DFT results

optB88-vdW//r2SCAN+rVV10 run on clean Ru(0001), reaction Hf(NMe2)4 → Hf(NMe2)3* + NMe2* (Hf(NMe2)4 = tetrakis(dimethylamido)hafnium) at a full inhibitor layer of chlorotrimethylsilane (bound by SiMe3Cl → SiC3H8Cl* + ½ H2; 1.9 per nm²), 1.57 nm² cell (remark: not checked against measurements; other bonds change too; the inhibitors move aside, over an unknown barrier) finished: reaction energy with the products still adsorbed, referenced to the separated reactants = -1.69 eV
rev-vdW-DF2//r2SCAN+rVV10 run on TiN (100), bare, reaction SiMe3(NEt2) → C7H18NSi* + H* (by C-H scission, on the surface's metal atoms; SiMe3(NEt2) = (diethylamino)trimethylsilane), 1.16 nm² cell (remark: not checked against measurements) finished: reaction energy with the products still adsorbed and the surface annealed, referenced to the separated reactants = 0.18 eV
rev-vdW-DF2//r2SCAN+rVV10 run on W(110) bearing 3.5 terrace Cl per nm², etch step *WO2Cl + *Cl → WO2Cl2(g) (the W is an adatom, and takes Cl from the terrace), 1.13 nm² cell (remark: not checked against measurements) finished: energy of reaction with the products at infinite separation = 4.69 eV, reaction energy excluding product desorption = 0.35 eV, E_des of the gaseous product = 4.34 eV
RPBE//rev-vdW-DF2 run on the reaction CH3* → CH2* + H* on Mo(110) precovered with 7.1 CH3 per nm², 1.12 nm² cell (remark: not checked against measurements; the layer rearranges into a higher form than its reference, and a lower one may exist) finished: ΔE of reaction with adsorbates at infinite separation = -0.26 eV
r2SCAN+rVV10//rev-vdW-DF2 run on surface reaction cyclo[CCHCH(O)CHCHCH](ads) → cyclo[CCCH(O)CHCHCH](ads) + H(ads) on Ir(211) (remark: not checked against measurements) finished: ΔE of reaction with adsorbates at infinite separation = -0.57 eV
rev-vdW-DF2//r2SCAN+rVV10 run on OH-terminated amorphous SiO₂ (4.1 OH nm⁻²), reaction CF3COOH → O2CCF3* + H* (opening one of the surface's Si-O bonds), 1.45 nm² cell (remark: not checked against measurements; one patch of a glass that a learned potential made; the slab has a lower form) finished: reaction energy with the products still adsorbed and the surface annealed, referenced to the separated reactants = -0.44 eV
optB88-vdW//rev-vdW-DF2 run on HCO* → CH* + O* on Rh(111) already carrying 4.0 × 10¹⁴ C adatoms/cm², 1.01 nm² cell (remark: not checked against measurements) finished: ΔE of reaction with adsorbates at infinite separation = 0.04 eV
optB88-vdW//rev-vdW-DF2 run on O₃(ads) → O₂(ads) + O(ads) on the Cu(111) surface (remark: not checked against measurements) finished: ΔE of reaction with adsorbates at infinite separation = -1.66 eV
optB88-vdW//rev-vdW-DF2 run on SiClCH₂CHCH₂* → SiCH₂CHCH₂* + Cl* step on the Si-terminated RhSi(011) slab (MnP prototype, axes b < a < c) (remark: not checked against measurements) finished: ΔE of reaction with adsorbates at infinite separation = -0.13 eV
rev-vdW-DF2//r2SCAN+rVV10 run on otherwise H-covered Si(001)-(2×1) with SB steps (rebonded), reaction SnCl4(g) → SnCl3* + Cl* (dissociative adsorption) at two neighbouring rebonded atoms at a step's foot (bare Si and bare Si), 4.73 nm² cell (remark: not checked against measurements) finished: product energy referenced to the separated reactants = -3.50 eV